BiMnS2Cl in Pnma, #62; r2SCAN meta-GGA; electron density-of-states effective mass 0.77 m_e; effective density of states in the conduction band at 300 K 1.7e+19 cm⁻³; spacing of the two lowest conduction bands in the spin channel of the CBM 0.00 eV; hole eff. mass 3.3 m_e; hole DOS effective mass 3.8 m_e; effective density of states at the valence band edge at 300 K 1.9e+20 cm⁻³
Bi2CuPtO6 in P21/c, #14; r2SCAN meta-GGA; electron density-of-states effective mass 7.6 m_e; effective density of states in the conduction band at 300 K 5.3e+20 cm⁻³; spacing of the two lowest conduction bands in the spin channel of the CBM 0.00 eV; hole eff. mass 2.9 m_e; hole DOS effective mass 3.6 m_e; effective density of states at the valence band edge at 300 K 1.7e+20 cm⁻³
RbK2YF6 in P21/c, #14; r2SCAN meta-GGA; electron density-of-states effective mass 0.58 m_e; effective density of states in the conduction band at 300 K 1.1e+19 cm⁻³; energy offset of the second conduction band from the first 1.58 eV; hole eff. mass 21 m_e; hole DOS effective mass 21 m_e; effective density of states at the valence band edge at 300 K 2.4e+21 cm⁻³
BaAgSbSe3 in P21/m, #11; r²SCAN+rVV10; electron density-of-states effective mass 0.73 m_e; effective density of states in the conduction band at 300 K 1.5e+19 cm⁻³; energy offset of the second conduction band from the first 0.69 eV; hole eff. mass 1.3 m_e; hole DOS effective mass 2.4 m_e; effective density of states at the valence band edge at 300 K 9.4e+19 cm⁻³
PbMgNpO6 in P-31c, #163; r2SCAN meta-GGA; electron density-of-states effective mass 2.9 m_e; effective density of states in the conduction band at 300 K 1.2e+20 cm⁻³; spacing of the two lowest conduction bands in the spin channel of the CBM 0.31 eV; hole DOS effective mass 28 m_e; effective density of states at the valence band edge at 300 K 3.8e+21 cm⁻³; spacing between the uppermost valence band and the next one of like spin 0.60 eV
Cs2HgZn2H6 in P-1, #2; r2SCAN meta-GGA; electron density-of-states effective mass 0.84 m_e; effective density of states in the conduction band at 300 K 1.9e+19 cm⁻³; energy offset of the second conduction band from the first 0.88 eV; hole eff. mass 0.88 m_e; hole DOS effective mass 1.3 m_e; effective density of states at the valence band edge at 300 K 3.9e+19 cm⁻³
BaPdP in P21/c, #14; r²SCAN+rVV10; electron density-of-states effective mass 2.8 m_e; effective density of states in the conduction band at 300 K 1.2e+20 cm⁻³; energy offset of the second conduction band from the first 0.00 eV; hole eff. mass 0.23 m_e; hole DOS effective mass 0.91 m_e; effective density of states at the valence band edge at 300 K 2.2e+19 cm⁻³
beta-Li2TiO3 in C2/c; r2SCAN meta-GGA; electron density-of-states effective mass 3.8 m_e; effective density of states in the conduction band at 300 K 1.9e+20 cm⁻³; energy offset of the second conduction band from the first 0.08 eV; hole eff. mass 2.0 m_e; hole DOS effective mass 6.1 m_e; effective density of states at the valence band edge at 300 K 3.8e+20 cm⁻³
PbCuScS3 in Cmcm, #63; r2SCAN meta-GGA; electron density-of-states effective mass 2.0 m_e; effective density of states in the conduction band at 300 K 6.9e+19 cm⁻³; energy offset of the second conduction band from the first 0.19 eV; hole eff. mass 1.1 m_e; hole DOS effective mass 1.8 m_e; effective density of states at the valence band edge at 300 K 6.3e+19 cm⁻³
pseudocubic cadmium indium selenide; r²SCAN+rVV10; electron density-of-states effective mass 0.15 m_e; effective density of states in the conduction band at 300 K 1.5e+18 cm⁻³; energy offset of the second conduction band from the first 1.35 eV; hole eff. mass 0.93 m_e; hole DOS effective mass 3.6 m_e; effective density of states at the valence band edge at 300 K 1.7e+20 cm⁻³
Fr3RhH6 in Fm-3m, #225; r2SCAN meta-GGA; electron density-of-states effective mass 1.1 m_e; effective density of states in the conduction band at 300 K 2.9e+19 cm⁻³; energy offset of the second conduction band from the first 0.00 eV; hole eff. mass 30 m_e; hole DOS effective mass 34 m_e; effective density of states at the valence band edge at 300 K 4.9e+21 cm⁻³
MgInMoF6 in P-31c, #163; r²SCAN+U; electron density-of-states effective mass 1.4 m_e; effective density of states in the conduction band at 300 K 4.4e+19 cm⁻³; spacing of the two lowest conduction bands in the spin channel of the CBM 0.16 eV; energy of the opposite-spin conduction band minimum above the CBM 0.17 eV; hole eff. mass 2.5 m_e; hole DOS effective mass 2.4 m_e